First-principles data

Q: What does r2SCAN+rVV10 give for one CO molecule in organosilicate glass (SiCOH) with two methyl groups to three Si (modelled as Si27C18O45H54) (at one cell's lowest site, centred 2.99 Å from the nearest atom of the undisturbed glass, closest contact C to H 2.83 Å, at rest) (remark: the glass is a bond-switching model)?
A: The guest harm. vib. freq. (highest, glass fixed) is 2180 cm-1, the harmonic wavenumber ν̃ of the 2nd highest guest mode in a rigid glass matrix is 130 cm-1, the rigid-host harmonic frequency ω of guest mode 3 (in descending order of frequency) is 100 cm-1, the guest harm. vib. freq. (4th highest, glass fixed) is 80 cm-1, the guest harm. vib. freq. (5th highest, glass fixed) is 70 cm-1 and the guest harm. vib. freq. (6th highest, glass fixed) is 40 cm-1.

Q: What does r2SCAN+rVV10 give for one NH3 molecule in hydrogenated amorphous silicon, with 10% H (modelled as H12Si108) (at one cell's bottleneck, centred 1.72 Å from the nearest atom of the undisturbed glass, closest contact H to H 1.70 Å, at the transition state) (remark: a learned potential made the glass; for the intact gas, which may also react with the glass; what the saddle joins is unconfirmed; a lower path may be missing; the top is approximate, as no saddle converged)?
A: The guest harm. vib. freq. (highest, glass fixed) is 3550 cm-1, the harmonic wavenumber ν̃ of the 2nd highest guest mode in a rigid glass matrix is 3510 cm-1, the rigid-host harmonic frequency ω of guest mode 3 (in descending order of frequency) is 3410 cm-1, the guest harm. vib. freq. (4th highest, glass fixed) is 1650 cm-1, the guest harm. vib. freq. (5th highest, glass fixed) is 1580 cm-1 and the guest harm. vib. freq. (6th highest, glass fixed) is 1100 cm-1.

Task: estimate the r2SCAN+rVV10 result for one H2O molecule in organosilicate glass (SiCOH) with one methyl group to each Si (modelled as Si22C22O33H66) (at one cell's lowest site, centred 2.51 Å from the nearest atom of the undisturbed glass, closest contact H to O 2.07 Å, at rest) (remark: the glass is a bond-switching model).
Answer: guest harm. vib. freq. (7th highest, glass fixed) 140 cm-1, guest harm. vib. freq. (8th highest, glass fixed) 120 cm-1 and guest harm. vib. freq. (9th highest, glass fixed) 70 cm-1

Task: estimate the r2SCAN+rVV10 result for one H2O molecule in Al2SiO5 (amorphous) (saddle-point configuration at one amorphous cell's bottleneck, nearest atom 1.8 Å from the bottleneck center in the gas-free matrix, minimum penetrant–matrix distance H–O 1.56 Å) (remark: a learned potential made the glass; bonds of the glass change; for the intact gas, which may also react with the glass).
Answer: guest harm. vib. freq. (7th highest, glass fixed) 370 cm-1 and guest harm. vib. freq. (8th highest, glass fixed) 190 cm-1

Task: estimate the r2SCAN+rVV10 result for one H2O molecule in a-SiOC (9 at.% C, H-free, Si42C10O64 supercell) (most favorable site in one cell, center to nearest glass atom 2.31 Å before insertion, shortest contact after insertion 1.82 Å for H–O, no thermal motion) (remark: the glass is a bond-switching model; for the intact gas, which may also react with the glass).
Answer: guest harm. vib. freq. (7th highest, glass fixed) 310 cm-1, guest harm. vib. freq. (8th highest, glass fixed) 290 cm-1 and guest harm. vib. freq. (9th highest, glass fixed) 250 cm-1

Q: What does r2SCAN+rVV10 give for one H2 molecule in non-crystalline SiBCN with 8 atom % H (represented by Si28B24N54C8H10) (guest stationary in the most stable position of one cell, its centre 2.53 Å from the nearest atom of the empty glass, nearest guest–host pair H–H at 2.51 Å) (remark: the glass is a bond-switching model; for the intact gas, which may also react with the glass)?
A: The guest harm. vib. freq. (highest, glass fixed) is 4320 cm-1, the harmonic wavenumber ν̃ of the 2nd highest guest mode in a rigid glass matrix is 310 cm-1, the rigid-host harmonic frequency ω of guest mode 3 (in descending order of frequency) is 260 cm-1 and the guest harm. vib. freq. (4th highest, glass fixed) is 150 cm-1.

Q: What does r2SCAN+rVV10 give for one Ne atom in hydrogenated amorphous silicon carbonitride (SiCN:H) with 21% H (modelled as Si46N32C26H28) (at one cell's bottleneck, in a ring of 6 Si, 3 C and 3 N atoms, centred 1.47 Å from the nearest atom of the undisturbed glass, closest contact Ne to H 1.87 Å, at the transition state) (remark: the glass is a bond-switching model)?
A: The guest harm. vib. freq. (highest, glass fixed) is 440 cm-1 and the harmonic wavenumber ν̃ of the 2nd highest guest mode in a rigid glass matrix is 260 cm-1.

Q: What does r2SCAN+rVV10 give for one CH4 molecule in non-crystalline SiOCN with 11 atom % H (represented by Si40O40N18C10H14) (at one cell's bottleneck, in a ring of 9 Si, 2 C, 4 N and 3 O atoms, centred 1.66 Å from the nearest atom of the undisturbed glass, closest contact H to H 1.79 Å, at the transition state) (remark: the glass is a bond-switching model)?
A: The guest harm. vib. freq. (highest, glass fixed) is 3270 cm-1, the harmonic wavenumber ν̃ of the 2nd highest guest mode in a rigid glass matrix is 3180 cm-1, the rigid-host harmonic frequency ω of guest mode 3 (in descending order of frequency) is 3140 cm-1, the guest harm. vib. freq. (4th highest, glass fixed) is 3020 cm-1, the guest harm. vib. freq. (5th highest, glass fixed) is 1580 cm-1 and the guest harm. vib. freq. (6th highest, glass fixed) is 1550 cm-1.